Calculated properties

| Formula | Symmetry | Theory | Magnetic moment [μB per atom] |
|---|---|---|---|
| MnCo₂C | Cmcm | r2SCAN | 0.00 |
| GdAg2Si2 | I4/mmm | r2SCAN | 0.00 |
| YCuSe₂ | P3m1 | r²SCAN+rVV10 | 0.00 |
| NiAsP | P2/m | r2SCAN | 0.00 |
| Hg₃AlBr₄ | P-1 | r²SCAN+D4 | 0.00 |
| Fe3(PO4)2 | P21/c | r²SCAN+U | 0.00 |
| KLaF4 | P-6 | r2SCAN | 0.00 |
| Li₈MgGe | P4/m | PBE | 0.00 |